{"compound": "BSG (Si30B8O72, B:Si = 4:15)", "system": "one N2 molecule, at one cell's bottleneck, in a ring of 9 Si, 1 B and 10 O atoms, centred 1.98 Å from the nearest atom of the undisturbed glass, closest contact N to B 2.50 Å", "method": "rev-vdW-DF2 on r²SCAN+rVV10 geometries", "remark": "not checked against measurements; the glass is a bond-switching model", "E_TS − E_gas for permeation (TS: highest point of the easiest path through the glass, gas: free-gas reference state) [eV]": 0.87, "E_TS − E_min for diffusion (TS: highest point of the easiest path through the glass, min: lowest-energy site) [eV]": 1.18}
{"compound": "polar orthorhombic (Pca21) Hf0.5Zr0.5O2 with Tm on 6.25% of the cation sites and compensating vacancies on 1.56% of the O sites", "system": "stress-free, one quasi-random Hf15Zr15Tm2O63 cell, uniform polarization reversal with oxygen crossing the cation planes, through Pbcm", "method": "r²SCAN+rVV10", "average relative displacement of anions and cations on polarization reversal [Å]": 0.704, "path-averaged Z* per anion [e]": -2.02}
{"compound": "bare InAs(110)", "system": "reaction SiH4(g) → SiH3* + H* (dissociative adsorption; SiH3 goes to the As atom and H to the In atom) at two bonded surface atoms (bare In and bare As), cell cross-section 1.57 nm² parallel to the surface", "method": "HSE06-D3(BJ)//r²SCAN+rVV10", "remark": "r2SCAN+rVV10 missed its lab check on barriers", "forward reaction barrier from the adsorbed state [eV]": 1.25, "saddle-point energy relative to the separated reactants [eV]": 0.82, "backward reaction barrier [eV]": 0.28, "overall kinetic barrier (largest cumulative energy climb between any state and a later one) [eV]": 1.25}
{"compound": "amorphous Ga-Zn oxide (Ga:Zn = 1:5)", "system": "O atom (of a hydroxyl; neighbours Zn at 1.98 Å (which has 4 O), Zn at 2.07 Å (5 O), Zn at 2.40 Å (5 O); H at 0.977 Å; 0.98 Å from the defect) at interstitial H (charge +1; as a hydroxyl; nearest metals Zn at 2.4 Å, Zn at 2.5 Å, Zn at 2.6 Å, Zn at 2.8 Å and Zn at 2.8 Å)", "method": "r²SCAN", "remark": "such values missed their lab check; a learned potential made the glass; the sign means little, as η is near 1", "¹⁷O quadrupolar coupling constant C_Q [MHz]": 5.23, "EFG asymmetry parameter η": 0.97}
{"compound": "single O atom inserted into amorphous Ru50Zr50", "system": "one amorphous cell, bottleneck saddle of the minimum-barrier percolation path, Zr 2.04 Å, Zr 2.04 Å, Ru 2.06 Å nearby, zero-point energy excluded", "method": "r²SCAN", "remark": "not checked against measurements; a most stable site has a host atom moved to another place, and a lower one may have been missed; for H in metallic glasses such barriers are mostly above the measured ones; a learned potential made the glass", "diffusion activation energy [eV]": 2.48}
{"compound": "GaSb (space group F-43m) doped with 2.7×10²⁰ cm⁻³ Ge occupying 1.56% of the Sb sublattice", "system": "non-SOC calculation, ordered array of charge-neutral dopants, undoped r2SCAN+rVV10 cell parameters", "method": "LAK on r²SCAN geometries", "remark": "not checked against measurements", "ΔE_V on doping (host-core aligned) [eV]": 0.034, "retained spectral weight at the valence band maximum (VBM) [%]": 99, "Ge contribution to the valence band maximum [%]": 1.3, "doping-induced conduction band edge shift (aligned at the host cores) [eV]": 0.012, "Bloch character retained by the conduction band edge [%]": 100, "CBM weight on Ge [%]": 0.8}
{"compound": "baddeleyite (zirconium oxide)", "system": "Ag atom occupying a Zr lattice site (AgZr), total magnetization (μB): 1 for q = +2, 0 for q = +1, metastable minimum for q = +1", "method": "DD-r²SCAN", "remark": "the same atoms are lower as another defect; the host itself traps this carrier about as well", "ε(+/2+) − E_v [eV]": 0.76, "E_c − ε(+/2+) [eV]": 5.25}
{"compound": "(111) face of bare iridium", "system": "ordered monolayer of the thiol C2H6S (R-SH → RS* + ½ H2, R = ethyl), grafting density 4.49 molecules/nm², 2 per simulation cell", "method": "optB88-vdW on rev-vdW-DF2 geometries", "remark": "not checked against measurements; noisy by about 0.05 eV", "work function of the bare surface [eV]": 5.77}